short-circuited capacitor of tetragonal P4mm BaTiO3 (001) between a SrO-terminated SrRuO3(001) bottom electrode and a Pd(001) top electrode, 17 cation planes thick, ending in TiO2, cubic perovskite SrRuO3 and fcc Pd strained to fit the film, abrupt single-domain model, polarized away from the top interface, reached by spontaneous reversal from the opposite polarity, planes counted from the interface that the polarization points away from; r2SCAN+rVV10 (remark: not checked against measurements); out-of-plane component of the cation–anion relative polar displacement for cation layer 13: 0.13 angstrom; out-of-plane component of the cation–anion relative polar displacement for cation layer 14: 0.11 angstrom; out-of-plane component of the cation–anion relative polar displacement for cation layer 15: 0.12 angstrom; out-of-plane component of the cation–anion relative polar displacement for cation layer 16: 0.12 angstrom; out-of-plane component of the cation–anion relative polar displacement for cation layer 17: 0.09 angstrom